Calculated properties

r²SCAN-D4 on a saddle from the learned potential OrbMol-v2 gives the gas-phase reaction Hf(CH3)2Cp2 + Si(OH)(OSiH3)3 → Hf(CH3)2Cp(OH) + Si(OSiH3)3(cyclo[CHCHCHCHCH]) (second reactant: a molecular model of a lone silanol; surface modeled: silica) (remark: not checked against measurements; DFT didn't confirm this saddle) a transition-state electronic energy relative to the separated reactants (singlet path) of 121.3 kJ/mol.
r²SCAN on HSE06 geometries predicts that Si on Zr's site next to a vacancy of O in monoclinic ZrO2 (P21/c) (charge +1, spin 1/2, on the O site with 3 Zr at a mean 2.09 Å, about C1 symmetry, nucleus: Zr with 6 O at 2.03 to 2.29 Å, with the most spin) (remark: hardly checked against measurements for such a metal; this charge is never the stable one; the orbital term is left out, and may be large; the isotropic part lacks core polarization; in a test radical the isotropic part was over 25% off the all-electron value) has an axial ⁹¹Zr hyperfine coupling b (A∥ = a + 2b) of -15.2 MHz.
HSE06 on r²SCAN geometries predicts that a Zn atom (bonded to 4 O; 2.21 Å from the defect) at interstitial H (charge -1; as a hydroxyl; nearest metals Zn at 2.2 Å, Zn at 2.4 Å, Zn at 2.4 Å, Zn at 2.5 Å and Zn at 2.6 Å) in amorphous Ga-Zn-O with Ga:Zn = 1:2 (remark: such values missed their lab check; a learned potential made the glass; metals trap two of the electrons, and in HSE06 such forms are almost never as stable as charge +1; includes a lasting rearrangement of the glass) has a quadrupole coupling C_Q of ⁶⁷Zn of 32.7 MHz.
PBEsol on HSE06 geometries predicts that C on O's site next to Ga on Al's site in alpha-Al2O3 (R-3c) (charge -1, spin 1/2, about C1 symmetry, nucleus: C with 1 Ga at 1.86 Å and 3 Al at 1.89 to 1.98 Å, part of the defect and with the most spin) has an isotropic ¹³C hyperfine coupling a of 38.5 MHz, an axial ¹³C hyperfine coupling b (A∥ = a + 2b) of 62.4 MHz and a net spin on the atom (in its Voronoi cell) of 0.700 electrons.
r²SCAN+rVV10 gives the reaction F* + H* → HF(g) (recombinative desorption) at two neighbouring top atoms (C-F and C-H) on 4H-SiC(000-1) (rest of the surface covered with H) (periodic cell with a 0.98 nm² cross section) (remark: this method missed its lab check on barriers; a spin crossing wasn't calculated) an activation barrier of 2.97 eV, a reverse barrier (from the adsorbed products) of 0.66 eV and an overall barrier (largest rise from any state to a later one, desorption included) of 2.97 eV.
r2SCAN gives an O atom (bonded to 2 Ga; to 3 Ga without the defect; 3.68 Å from the defect) at an O vacancy (charge 0; the missing O was bonded to 3 Ga; nearest metals Ga at 1.4 Å, Ga at 1.5 Å, Ga at 2.3 Å, Ga at 3.3 Å and Ga at 3.3 Å) in amorphous-phase Ga2O3 (remark: such values missed their lab check; a learned potential made the glass) a quadrupole coupling C_Q of ¹⁷O of -4.93 MHz and a field-gradient asymmetry η of 0.83.
HSE06 on r²SCAN geometries predicts that an O atom (bonded to 2 In, 1 Ga and 1 Zn at 1.93 to 2.21 Å) in amorphous In-Ga-Zn oxide (In:Ga:Zn = 2:3:1) (defect-free, quenched sample 3) (remark: such values missed their lab check; a learned potential made the glass) has a quadrupole coupling C_Q of ¹⁷O of 2.48 MHz.
r2SCAN predicts that Cr at the Σ13 (431)[-111] symmetric tilt grain boundary in bcc Mo (one solute atom per 1.01 nm²) (remark: this method missed its lab check) has a segregation energy from a substitutional site in bulk Mo (negative if bound) (most stable site) of -0.49 eV.
binary-encounter-Bethe (BEB) theory on G0W0 levels//ωB97X-D3(BJ) gives gaseous WH3 (name: tungsten trihydride) (remark: not checked against measurements) a total electron-impact ionization cross section at 70 eV of 7.93 Å², a total electron-impact ionization cross section at 100 eV of 7.42 Å², a total electron-impact ionization cross section at 200 eV of 5.64 Å², a total electron-impact ionization cross section at 500 eV of 3.22 Å² and a total electron-impact ionization cross section at 1000 eV of 1.93 Å².
HSE06 ΔSCF on r²SCAN+rVV10 geometries predicts that an N atom (in C8H24N4Ta; bonded to 2 C and Ta; one of 4 alike) of the adsorbed product of the step O-H* + Ta(NMe2)5 → O-Ta(NMe2)4* + HNMe2 on hydroxylated wurtzite ZnO(10-10), with 3.0 terminal OH, 3.0 bridging OH and 3.0 H2O per nm² of surface (areal coverage of 0.75 per square nanometer) (remark: its lab check passed, but had no case like this; the product may have lower forms) has a core-level N 1s binding energy (from the vacuum level of the adsorbate-free surface, calibrated to one measured line) of 402.31 eV.
optB88-vdW//rev-vdW-DF2 predicts that the reaction Rh(EtCp)(chd)* → Rh(cyclo[C(CHCH3)CHCHCHCH])(chd)* + H* on Rh(211) precovered with 1.1 (EtCp) per nm² (1.78 nm² cell, chd: 1,3-cyclohexadiene) (remark: the same calculation in rev-vdW-DF2 missed its lab check on clean surfaces' barriers; DFT didn't follow the whole path) has an energy of the transition state relative to the gas-phase reactant of -2.54 eV.
harmonic transition-state theory on r²SCAN+rVV10//rev-vdW-DF2 gives IrF(ads) → Ir(ads) + F(ads) on N-covered Ir(111) (3.9 N atoms/nm²) (simulation cell of 1.03 nm² in the surface plane) (remark: the same calculation in rev-vdW-DF2 missed its lab check on clean surfaces' barriers) a log10 of the forward rate constant in s⁻¹ (200 °C) of -3.3, a log10 of the forward rate constant in s⁻¹ (300 °C) of -0.5, a log10 of the forward rate constant in s⁻¹ (400 °C) of 1.4 and a log10 of the backward rate constant in s⁻¹ (300 °C, per site at unit coverages) of 10.4.